Computed values

With HSE06 on r2SCAN geometries, we obtain for a Ga atom (bonded to 4 O; 3.97 Å from the defect) at an O vacancy (charge +2; the missing O was bonded to 3 In and 1 Ga; nearest metals Ga at 2.2 Å, In at 2.2 Å, In at 2.3 Å, In at 2.6 Å and Ga at 3.4 Å) in InGaZnO$_{4}$ in the amorphous phase (remark: such values missed their lab check; a learned potential made the glass) a quadrupole interaction constant C_Q of the ⁷¹Ga nucleus of 19.2 MHz.